First-principles data

CuAl₂ [I4/mcm], suspended (101)-oriented film, 1.12 nm in thickness,, 18 atomic layers thick, terminated on each side by Al 0.34 Å above the next Cu plane before relaxation, ordered top-side O adsorption at 4.3×10¹⁴ atoms/cm², [11̄1̄] transport at 300 K by RPBE on rescaled r2SCAN geometries (remark: not checked against measurements) -> ballistic-limit G/W 6.60 G₀/nm, ballistic Landauer conductance per cross-sectional area G/A 0.446 ×10¹⁵ S/m², Sharvin conductance per unit area relative to the bulk value 0.459, electrical conductivity normalized to the bulk value for the same constant relaxation time 0.246
TiSi₂ [Fddd], suspended (111)-oriented film, 3.1 nm in thickness,, slab of 50 atomic planes at 300 K, two silicon-terminated surfaces, each cut 0.28 Å above the next silicon plane, current flow parallel to [11̄0], indexed with a shortest and c longest by r²SCAN (remark: not checked against measurements; partly reconstructed from the ideal cut) -> ballistic-limit G/W 18.1 G₀/nm, ballistic Landauer conductance per cross-sectional area G/A 0.452 ×10¹⁵ S/m², Sharvin conductance per unit area relative to the bulk value 0.727, electrical conductivity normalized to the bulk value for the same constant relaxation time 0.445
ScAl [Pm-3m], free-standing 2.87 nm thick (100) film, 17 atomic layers, both faces Al-terminated, 300 K, current along [011] by PBEsol on rescaled r2SCAN geometries (remark: not checked against measurements) -> ballistic-limit G/W 14.2 G₀/nm, ballistic Landauer conductance per cross-sectional area G/A 0.388 ×10¹⁵ S/m², Sharvin conductance per unit area relative to the bulk value 1.02, electrical conductivity normalized to the bulk value for the same constant relaxation time 0.930